DFT results

| crystal | system | functional | remark | isotropic ²⁹Si hyperfine coupling a [MHz] | axial ²⁹Si hyperfine coupling b (A∥ = a + 2b) [MHz] |
|---|---|---|---|---|---|
| zinc-blende silicon carbide | Sc-on-Si substitution, 3C polytype, charge 0, spin 1/2, about C3v symmetry, nucleus: Si with 4 C at 1.88 to 1.89 Å, 3.57 Å from the atom with the most spin, mean of 3 alike | DD-PBE0 on HSE06 geometries | the isotropic part lacks core polarization | 0.82 | -0.20 |
| silicon-I | substitutional W, charge -1, spin 1/2, about D2d symmetry, nucleus: Si with 4 Si at 2.36 Å, 6.66 Å from the atom with the most spin, mean of 8 alike | PBEsol on HSE06 geometries | the isotropic part lacks core polarization | 1.58 | 0.04 |